Simulation summary

at 1064 nm, r2SCAN carried to HSE06's gap by Miller's rule gives ScSn2NbO6 (R3m) (wavelength: 1064) a largest phase-matched effective d at 1064 nm of 8.76 pm/V, a phase-matched d²/n³ at 1064 nm of 5.70 pm²/V², a powder's d at 1064 nm of 11.09 pm/V and a largest d for like polarisations at 1064 nm of 14.23 pm/V.